With r²SCAN+rVV10, we obtain for AsCaLi (Pnma) a shear modulus μ of 12 GPa and a modulus of elasticity of 30 GPa.
Calculations on H2NaO4Sb (P2_1/c) with r²SCAN+rVV10 yield a shear modulus μ of 60 GPa and a modulus of elasticity of 146 GPa.
Calculations on H4NaO8Si2Y (C2) with r²SCAN+rVV10 yield a magnetic moment of 0.00 μB/atom.
Calculations on L21 Au2GdIn with DFT-r2SCAN yield a shear modulus μ of 20.7 GPa and a modulus of elasticity of 58 GPa.
With r²SCAN+rVV10, we obtain for NiSb2V2 (P-6m2) a site magnetic moment (max.) of 2.07 μB, a magnetic polarization J of 0.00 T, a magnitude of the spin polarisation of the Fermi-level density of states of 0.0 % and a ferromagnetic stabilization energy relative to the lowest competing magnetic order of -147.9 meV per magnetic atom.
With DFT-PBEsol, we obtain for AcBiO6Ra2 (Fm-3m) a cell volume per atom of 18.1 A^3/atom.
Calculations on RbNiFeF6 (F-43m) with DFT-r2SCAN yield a cell volume per atom of 13.9 A^3/atom.
Calculations on DyMgPd2 (Fm-3m) with DFT-r2SCAN yield a formation enthalpy of -0.82 eV per atom.
Calculations on NiS8Zr4 (C2/m) (j: 0.2, double counting: fixed, kelvin: 600) with PBEsol+DMFT at 600 K with J = 0.2 eV and a fixed double counting yield a minimum of the magnetic-ion character at the VBM and at the CBM (DMFT, 0 if gapless or if the gap is set by a wide band) of 0.0 %.
Calculations on CaFe2O6Sr (R32) with r²SCAN+U yield a formation enthalpy of -2.22 eV per atom.
With DFT-r2SCAN, we obtain for As2CuNi3Se2 (P-3m1) a cell volume per atom of 15.1 A^3/atom.
Calculations on F6FeNa2 (P4_2/mnm) with r²SCAN+U yield a crystallographic density Dx of 3.01 g/cc.
With DFT-PBE, we obtain for Sr2Mn2N3 (C2/c) a site magnetic moment (max.) of 1.07 μB, a magnetic polarization J of 0.00 T and a ferromagnetic stabilization energy relative to the lowest competing magnetic order of -58 meV per magnetic atom.
Calculations on Fe2GaH4MnO8 (P2_1) with DFT-r2SCAN yield a magnetic moment of 0.00 μB/atom.
With r²SCAN+rVV10, we obtain for MoNS (R-3m) a crystallographic density Dx of 5.35 g/cc, an E_hull (compound itself excluded from the hull) of 270 meV atom⁻¹, a cohesive energy (E_coh) of 5.10 eV per atom and an electronic DOS g(EF) of 0.46 per eV per atom.
With r²SCAN+U, we obtain for Li2NiCl4 (Cmmm) a crystallographic density Dx of 2.72 g/cc and an E_hull (compound itself excluded from the hull) of 0 meV atom⁻¹.